First-principles data

* α-quartz silicon dioxide (P3₂21, No. 154), tin-carbon pair (Sn(Si)–C(Si)), charge 0, C1 symmetry, local vibrational mode: the 3rd highest of 5, in a phonon gap: PBEsol at r²SCAN's lattice (remark: its lab check passed, but had no case like this; the structure may be metastable in r2SCAN) mode frequency (harmonic) 975 1/cm
* β-Si₃N₄(0001) surface terminated with 6.0 NH₂ and 6.0 NH per nm², band of the antisymmetric deformation of CH3 bonded to C (mixed with the antisymmetric deformation of CH3 bonded to N; scissor of CH2 bonded to C and N; 7 modes per cell) at the reacting site after the step N-H* + Hf(NEtMe)4 → N-Hf(NEtMe)3* + HNEtMe, cell area 1.5 nm²: rev-vdW-DF2 (remark: such values missed their lab check in r2SCAN+rVV10; the product may have lower forms) harmonic band position averaged over modes with intensities as weights 1438 1/cm
* Cl-covered Si(110), band of the Si-Cl stretch of Cl bonded to Si (one mode per cell) at the reacting site before the step SiCl2(g) + Cl* → SiCl3* (at a surface Si atom), 1.3 nm² cell: DFT-PBEsol harmonic normal-mode frequency 545 1/cm
* monoclinic hafnia (P2₁/c, No. 14), titanium-nitrogen pair (Ti(Hf)–N(O)), charge +3, at a 3-fold site of O, C1 symmetry, local vibrational mode: the only one: DFT-r2SCAN (remark: its lab check passed, but had no case like this; the structure may be metastable in r2SCAN) mode frequency (harmonic) 922 1/cm, harmonic frequency ω with nitrogen-15 substituted for the defect's nitrogen-14 atom 904 1/cm
* hydroxylated α-Al2O3(0001), with 15.3 bridging OH per nm², band of the O-H stretch of OH bonded to two Al (the higher in wavenumber of 2 such; 2 modes per cell) at the reacting site before the step O-H* + Hf(OMe)4 → O-Hf(OMe)3* + MeOH, 1.4 nm² cell: rev-vdW-DF2 (remark: such values missed their lab check in r2SCAN+rVV10) harmonic band position averaged over modes with intensities as weights 3731 1/cm
* gaseous In(NCO)⁻, doublet, anion of: (isocyanato)indium: ωB97X-D3(BJ) harmonic vibrational frequency of mode 1 of 6 (ascending order) 31 1/cm, harmonic vibrational frequency of mode 2 of 6 (ascending order) 225 1/cm, harmonic vibrational frequency of mode 3 of 6 (ascending order) 650 1/cm, harmonic vibrational frequency of mode 4 of 6 (ascending order) 663 1/cm, harmonic vibrational frequency of mode 5 of 6 (ascending order) 1366 1/cm, harmonic vibrational frequency of mode 6 of 6 (ascending order) 2289 1/cm